Within the Bethe-Salpeter equation (on r2SCAN's bands), In2C4As2N2H16Se7 (C2/c) is found to have an E_b^BSE (lowest singlet exciton) of 0.646 eV, an energy of the first bright exciton relative to the lowest singlet exciton of 67 meV, a splitting between the lowest singlet and the first non-dark singlet of 64 meV, a total oscillator strength f_tot of the first bright exciton of 0.12 per nm³, an oscillator strength of the first bright exciton along its strongest polarization direction of 0.2 per nm³ and a ΔE_ST of 266.8 meV.
Within the Bethe-Salpeter equation (on r2SCAN's bands), sulvanite Cu₃NbS₄ is found to have an E_b^BSE (lowest singlet exciton) of 0.460 eV, an energy of the first bright exciton relative to the lowest singlet exciton of 180 meV, a splitting between the lowest singlet and the first non-dark singlet of 0.000 meV, a total oscillator strength f_tot of the first bright exciton of 0.81 per nm³, an oscillator strength of the first bright exciton along its strongest polarization direction of 0.8 per nm³ and a ΔE_ST of 175.1 meV.
Mg2PtO4 (Imma) was studied in the Bethe-Salpeter equation (on r2SCAN's bands), where its E_b^BSE (lowest singlet exciton) equals 0.845 eV, its ΔE_ST equals 463.8 meV and its splitting between the lowest singlet and the first non-dark singlet equals 671 meV.
Within the Bethe-Salpeter equation (on r2SCAN's bands), CeZr₂GeO₈ (I4̄2m, tetragonal) is found to have an E_b^BSE (lowest singlet exciton) of 0.760 eV, a ΔE_ST of 72.3 meV, an oscillator strength of the first bright exciton along its strongest polarization direction of 0.9 per nm³, a total oscillator strength f_tot of the first bright exciton of 0.57 per nm³, a splitting between the lowest singlet and the first non-dark singlet of 0.000 meV and an energy of the first bright exciton relative to the lowest singlet exciton of 66 meV.
Ca₂AlO₃Br (P4/nmm, tetragonal) (gap: HSE06) was studied in the Bethe-Salpeter equation (on r2SCAN's bands), where its E_b^BSE (lowest singlet exciton) equals 0.602 eV, its energy of the first bright exciton relative to the lowest singlet exciton equals 29 meV, its splitting between the lowest singlet and the first non-dark singlet equals 29 meV, its total oscillator strength f_tot of the first bright exciton equals 0.21 per nm³, its oscillator strength of the first bright exciton along its strongest polarization direction equals 0.3 per nm³ and its ΔE_ST equals 37.3 meV.
PbBi₂O₅ (Pnma, orthorhombic) was studied in the Bethe-Salpeter equation (on r2SCAN's bands), where its E_b^BSE (lowest singlet exciton) equals 0.278 eV, its ΔE_ST equals 45.9 meV and its splitting between the lowest singlet and the first non-dark singlet equals 213 meV.
Within the Bethe-Salpeter equation (on r2SCAN's bands), Ba₂Mg₃H₁₀ (C2/m, monoclinic) is found to have an E_b^BSE (lowest singlet exciton) of 0.554 eV, a ΔE_ST of 178.0 meV, an oscillator strength of the first bright exciton along its strongest polarization direction of 2.3 per nm³, a total oscillator strength f_tot of the first bright exciton of 0.78 per nm³, a splitting between the lowest singlet and the first non-dark singlet of 0.000 meV and an energy of the first bright exciton relative to the lowest singlet exciton of 0.000 meV.
Within the Bethe-Salpeter equation (on r2SCAN's bands), B2F4 (P21/c) is found to have an E_b^BSE (lowest singlet exciton) of 3.856 eV, a ΔE_ST of 1614.0 meV, an oscillator strength of the first bright exciton along its strongest polarization direction of 1.52 per nm³, a total oscillator strength f_tot of the first bright exciton of 0.51 per nm³, a splitting between the lowest singlet and the first non-dark singlet of 0.000 meV and an energy of the first bright exciton relative to the lowest singlet exciton of 0.000 meV.
LiCdCl₃ (Pnma, orthorhombic) was studied in the Bethe-Salpeter equation (on r2SCAN's bands), where its E_b^BSE (lowest singlet exciton) equals 0.804 eV, its energy of the first bright exciton relative to the lowest singlet exciton equals 0.000 meV, its splitting between the lowest singlet and the first non-dark singlet equals 0.000 meV, its total oscillator strength f_tot of the first bright exciton equals 0.63 per nm³, its oscillator strength of the first bright exciton along its strongest polarization direction equals 1.9 per nm³ and its ΔE_ST equals 191.5 meV.
Within the Bethe-Salpeter equation (on r2SCAN's bands), NbO(AsO₄) (P4/n, tetragonal) is found to have an E_b^BSE (lowest singlet exciton) of 1.127 eV, a ΔE_ST of 84.5 meV and a splitting between the lowest singlet and the first non-dark singlet of 0.000 meV.
Within the Bethe-Salpeter equation (on r2SCAN's bands), ferroelectric orthorhombic ZrO₂ is found to have an E_b^BSE (lowest singlet exciton) of 0.582 eV, a ΔE_ST of 49.4 meV, an oscillator strength of the first bright exciton along its strongest polarization direction of 1.7 per nm³, a total oscillator strength f_tot of the first bright exciton of 0.57 per nm³, a splitting between the lowest singlet and the first non-dark singlet of 15 meV and an energy of the first bright exciton relative to the lowest singlet exciton of 42 meV.
Within the Bethe-Salpeter equation (on r2SCAN's bands), LiGaSi2O6 (C2/c) is found to have an E_b^BSE (lowest singlet exciton) of 0.663 eV, a ΔE_ST of 164.3 meV, an oscillator strength of the first bright exciton along its strongest polarization direction of 2.686 per nm³, a total oscillator strength f_tot of the first bright exciton of 0.90 per nm³, a splitting between the lowest singlet and the first non-dark singlet of 0.000 meV and an energy of the first bright exciton relative to the lowest singlet exciton of 0.000 meV.
Within the Bethe-Salpeter equation (on r2SCAN's bands), Ti₃GeO₈ (Immm, orthorhombic) is found to have an E_b^BSE (lowest singlet exciton) of 0.273 eV, a splitting between the lowest singlet and the first non-dark singlet of 184 meV and a ΔE_ST of 8.5 meV.
Within the Bethe-Salpeter equation (on r2SCAN's bands), MgAl₂O₄ spinel is found to have an E_b^BSE (lowest singlet exciton) of 0.605 eV, a ΔE_ST of 96.5 meV, an oscillator strength of the first bright exciton along its strongest polarization direction of 8.38 per nm³, a total oscillator strength f_tot of the first bright exciton of 8.38 per nm³, a splitting between the lowest singlet and the first non-dark singlet of 0.000 meV and an energy of the first bright exciton relative to the lowest singlet exciton of 0.000 meV.
ZnRh₂O₄ spinel was studied in the Bethe-Salpeter equation (on r2SCAN's bands), where its E_b^BSE (lowest singlet exciton) equals 0.379 eV and its splitting between the lowest singlet and the first non-dark singlet equals 111 meV.
Within the Bethe-Salpeter equation (on r2SCAN's bands), Ca4Al2Si2O11 (R-3c) is found to have an E_b^BSE (lowest singlet exciton) of 0.510 eV, an energy of the first bright exciton relative to the lowest singlet exciton of 0.000 meV and a splitting between the lowest singlet and the first non-dark singlet of 0.000 meV.